DFT results

Task: estimate the PBEsol on r²SCAN geometries result for Os on C's site in HfC (Fm-3m) (rich limits set by the pure elements or spontaneous vacancies, ignoring other compounds) (remark: not checked against measurements).
Answer: solution energy of Os under Hf-rich conditions, relative to bulk Os 6.75 eV and solution energy of Os under C-rich conditions, relative to bulk Os 7.97 eV

Q: What does r2SCAN give for Ir on N's site in V2N (P-31m) (the lowest of the inequivalent sites, rich limits set by the pure elements or spontaneous vacancies, ignoring other compounds) (remark: not checked against measurements)?
A: The solution energy of Ir under V-rich conditions, relative to bulk Ir is 3.03 eV and the solution energy of Ir under N-rich conditions, relative to bulk Ir is 6.31 eV.

Q: What does PBEsol on rescaled r²SCAN geometries give for an interstitial P atom (Pᵢ) in purple plague (AuAl₂) (#225) (most stable, P-for-Au kick-out, P surrounded by 8 Al, host Au relaxed off lattice sites, μ_P from PH₃ with loss of H₂) (remark: not checked against measurements; the lowest interstitial has a host atom off its site, which may take a high barrier to reach; in the undisturbed crystal it would dissolve less, bind to vacancies more strongly and perhaps move faster)?
A: The solution energy E_sol excluding zero-point energy is 1.50 eV and the energy of solution corrected for zero-point vibrations using r2SCAN frequencies is 1.30 eV.

Task: estimate the r2SCAN result for Ir replacing W (Ir_W) in ditungsten carbide (W₂C) (#162) (chemical-potential range limited by precipitation of the pure elements or by vacancies forming spontaneously, without other compounds as competing phases) (remark: not checked against measurements).
Answer: solution energy of Ir under W-rich conditions, relative to bulk Ir 1.12 eV and solution energy of Ir under C-rich conditions, relative to bulk Ir 1.07 eV

Task: estimate the RPBE on rescaled r²SCAN geometries result for P bound to the Zr vacancy in zirconium disilicide (ZrSi₂) (#63) (P with 2 Si and 5 Zr neighbors, one Si having left its site to become an antisite on the Zr sublattice, including vacancy formation, P from PH₃ with H₂ as by-product, Zr chemical potential from pure Zr) (remark: not checked against measurements).
Answer: solution energy E_sol excluding zero-point energy 4.00 eV and energy of solution corrected for zero-point vibrations using r2SCAN frequencies 3.82 eV

Task: estimate the r²SCAN+rVV10 on r²SCAN geometries result for an additional iridium atom in the amorphous TiO₂ matrix (charge +3, Fermi level at the gap centre, ⟨lowest-energy site⟩ averaged over the simulation cells) (remark: not checked against measurements; a learned potential made the glass).
Answer: solution energy with respect to elemental bulk Ir 0.01 eV and E_sol (ref. free Ir atom) -7.56 eV

Task: estimate the optB86b-vdW on r²SCAN geometries result for K at a substitutional site (K_Cu) in copper (Cu) (#225) (remark: not checked against measurements).
Answer: K defect formation energy (reference: elemental bulk K) 3.76 eV

Q: What does DD-PBE0 on r²SCAN geometries give for an additional tungsten atom in the amorphous TiO₂ matrix (charge +4, Fermi level at the gap centre, ⟨lowest-energy site⟩ averaged over the simulation cells) (remark: not checked against measurements; a learned potential made the glass; charge or spin leaves the guest in some cells)?
A: The E_sol (ref. free W atom) is -11.76 eV.